Compound & Symmetry & System & Functional & Result \\
\hline
ZnHfO$_{3}$ & R3c & - & GGA-PBEsol & lowest zone-center optical phonon frequency (negative if imaginary) 80.08 cm-1; average high-frequency dielectric constant 4.762; orientationally averaged refractive index in the long-wavelength limit 2.182; birefringence (n$_{e}$ − n$_{o}$) -0.027 \\
Mg$_{2}$TiNbIr$_{2}$Zn$_{2}$ & P$\bar{4}$m2 & - & SevenNet-0 (machine-learned potential) & lowest zone-center optical phonon frequency (negative if imaginary) -54.32 cm-1 \\
Ru$_{3}$Zn & Imm2 & - & MACE-MPA-0 (machine-learned potential) & lowest zone-center optical phonon frequency (negative if imaginary) 62.27 cm-1 \\
SnSi5Ge6 & P3m1 & - & GFN1-xTB (tight binding) & lowest zone-center optical phonon frequency (negative if imaginary) 30.59 cm-1 \\
Ag$_{8}$Ga & I4/mmm & - & GFN1-xTB (tight binding) & lowest zone-center optical phonon frequency (negative if imaginary) 66.34 cm-1 \\
LaV$_{2}$Si$_{2}$C & P4/mmm & - & MACE-MPA-0 (machine-learned potential) & lowest zone-center optical phonon frequency (negative if imaginary) 110.7 cm-1 \\
C$_{10}$H$_{10}$Cl$_{2}$HgN$_{6}$O$_{2}$ & P$\bar{1}$ & at 3 gigapascals & rVV10 & lowest zone-center optical phonon frequency (negative if imaginary) 23.21 cm-1 \\
PbNiO$_{3}$ & Pm$\bar{3}$m & - & GGA-PBEsol & lowest zone-center optical phonon frequency (negative if imaginary) -72.47 cm-1 \\
SrCuOF & P4/nmm & - & SevenNet-0 (machine-learned potential) & lowest zone-center optical phonon frequency (negative if imaginary) -182.6 cm-1 \\
MnCo$_{2}$Al$_{3}$ & P4/mmm & - & MACE-MPA-0 (machine-learned potential) & lowest zone-center optical phonon frequency (negative if imaginary) 144.0 cm-1 \\
Ta$_{6}$W$_{5}$Ru & Immm & - & PET-OMat-S (machine-learned potential) & lowest zone-center optical phonon frequency (negative if imaginary) 108.5 cm-1 \\
SrMgLa$_{2}$O$_{5}$ & Immm & - & MACE-MPA-0 (machine-learned potential) & lowest zone-center optical phonon frequency (negative if imaginary) -77.35 cm-1 \\
Ti$_{2}$InTe$_{4}$ & P2/m & - & MACE-MPA-0 (machine-learned potential) & lowest zone-center optical phonon frequency (negative if imaginary) 22.41 cm-1 \\
BaSrPt & P4/nmm & - & SOGGA & lowest zone-center optical phonon frequency (negative if imaginary) 16.06 cm-1 \\
Ti4N3 & I4/mmm & - & GFN1-xTB (tight binding) & lowest zone-center optical phonon frequency (negative if imaginary) 194.7 cm-1 \\
CsRbReO$_{4}$ & I$\bar{4}$ & - & GGA-PBEsol & lowest zone-center optical phonon frequency (negative if imaginary) 40.18 cm-1 \\
PbZnSe$_{2}$ & Pmmn & - & rev-vdW-DF2 & lowest zone-center optical phonon frequency (negative if imaginary) 13.13 cm-1 \\
ordered Sn$_{0.125}$Si$_{0.875}$ & I$\bar{4}$2m & in the GeSi$_{7}$ lattice & GFN1-xTB (tight binding) & lowest zone-center optical phonon frequency (negative if imaginary) 75.36 cm-1 \\
Li$_{2}$CaAsP & I4mm & - & PET-MAD-S 1.6 (machine-learned potential) & lowest zone-center optical phonon frequency (negative if imaginary) 120.7 cm-1 \\
Ti$_{3}$TaCo$_{4}$Si$_{4}$ & Pmm2 & - & MACE-MPA-0 (machine-learned potential) & lowest zone-center optical phonon frequency (negative if imaginary) 62.23 cm-1 \\
Ru$_{3}$CoPtNi & P4mm & - & SevenNet-l3i5 (machine-learned potential) & lowest zone-center optical phonon frequency (negative if imaginary) 65.85 cm-1 \\
RuCu$_{2}$Al$_{4}$ & Cmmm & - & GGA-PBEsol & lowest zone-center optical phonon frequency (negative if imaginary) 106.7 cm-1 \\
C$_{2}$H$_{4}$N$_{4}$ & P2$_{1}$/c & at 1.5 gigapascals & rVV10 & lowest zone-center optical phonon frequency (negative if imaginary) 38.18 cm-1 \\
Co$_{4}$InSn$_{2}$Sb & I4/mmm & - & MACE-MPA-0 (machine-learned potential) & lowest zone-center optical phonon frequency (negative if imaginary) -135.7 cm-1 \\